r2SCAN run on Mg3Bi2 (space group Ia-3) finished: magnetic moment per atom = 0.00 μB per atom
r2SCAN run on Sm5Tl2 (space group C2/c) (remark: 4f moments left out) finished: magnetic moment per atom = 0.00 μB per atom
r²SCANh run on N16Ti7VZn8 (space group P1) (remark: the magnetic order is undecided) finished: magnetic moment per atom = 0.03 μB per atom
r2SCAN run on B2Gd2GeO8 (space group P21/c) (remark: the magnetic order is undecided) finished: magnetic moment per atom = 0.00 μB per atom
r2SCAN run on double perovskite BYNO finished: magnetic moment per atom = 0.00 μB per atom
r2SCAN run on Hg5Pd6Y (space group Cmmm) finished: magnetic moment per atom = 0.00 μB per atom
r2SCAN run on In31MoO32 (space group I4mm) (remark: the magnetic order is undecided) finished: magnetic moment per atom = 0.05 μB per atom
r2SCAN run on YGaN2 (space group Pna21) finished: magnetic moment per atom = 0.00 μB per atom
r²SCAN+rVV10 run on AsCdGaS (space group R3m) finished: magnetic moment per atom = 0.00 μB per atom
r²SCAN+U run on CrMo15O48Y16 (space group P-1) finished: magnetic moment per atom = 0.00 μB per atom
HSE06 run on Ca7Ge16O40Zn (space group P1) finished: magnetic moment per atom = 0.00 μB per atom
r2SCAN run on Au5Ga2 (space group C2/c) finished: magnetic moment per atom = 0.00 μB per atom